1. CdS [P63mc]: DFT-PBE average electron effective mass 0.12 m_0; vs measured: CdS (wurtzite, zincblende): electron mass 0.21 m_e (300 K)
2. PbSrZr$_2$O$_6$ [P4mm]: DFT-PBE (remark: doubtful) orientationally averaged effective hole mass (harmonic average) 1.957 m_0
3. Sc$_3$Nb$_3$Bi$_2$ [Amm2], at 2 GPa: DFT-PBE volume 21 Å3/atom
4. CsPbClBr$_2$ [P4/mmm]: GW (G0W0@LDA) computed band-gap energy 3.0 eV; vs measured: CsPbClBr2 (phase not stated): band gap 2.57 eV (polycrystal)
5. In$_2$GaAlSb$_4$ [Cm]: DFT-PBEsol calculated density 5.344 g/cm^3, mean nearest-neighbor separation 2.696 Å, lattice constant a 29.27 Å, unit-cell edge length b 4.476 Å, lattice constant c 7.745 Å, β (conventional cell) 95.04 degrees
6. Pd$_2$PtCo$_3$O$_6$ [C2/m]: PW91 volume 11 Å3/atom
7. Sn$_3$Zn$_2$O$_5$ [I4/mmm]: DFT (LDA) formation energy from the elements -1.2 eV atom⁻¹
8. TiTaNbN3 [P3m1]: PET-OMat-S (machine-learned potential) formation energy from the elements -1.2 eV atom⁻¹
9. Si$_3$GeSn$_2$ [I$\bar{4}$m2], at 3 GPa: GFN1-xTB (tight binding) (remark: without LO-TO splitting) highest phonon wavenumber at q = 0 (without LO–TO splitting) 391 cm⁻¹
10. Ru2CoNi [P3m1]: PET-OMat-S (machine-learned potential) (remark: without LO-TO splitting) highest phonon wavenumber at q = 0 (without LO–TO splitting) 270 cm⁻¹
11. Cu4BN2Cl [P4/mmm]: DFT-PBE formation energy from the elements 0.2 eV atom⁻¹
12. Ag$_5$CuSn$_2$ [Pmm2], -3% equibiaxial strain in (010), other strain components zero: DFT-PBE average DOS within approximately ±0.2 eV of the Fermi level 0.268 states/eV per atom, mean in-plane stress σ$_∥$ (positive = tensile) -6.574 GPa
13. HfGeTi$_2$O$_8$ [P2], biaxial ε$_∥$ = +1.2%, (001) plane: DFT-r2SCAN computed band-gap energy 3.1 eV
14. rhombohedral double perovskite Ba$_2$BiTaO$_6$, -1% [0001] uniaxial strain: DFT-PBEsol energy difference ΔE with respect to the unstrained lattice 0.734 meV per atom, uniaxial normal stress (compression negative) -1.364 GPa
15. monoclinic rubidium potassium chloride RbK₅Cl₆ [C2/m], +2.25% (100) biaxial strain, out-of-plane dimension fixed: PBE+D3 average electron effective mass 0.47 m_0
16. PdCu5Sn2 [Pm], +1% uniaxial strain along [100]: SevenNet-0 (machine-learned potential) volume 15 Å3/atom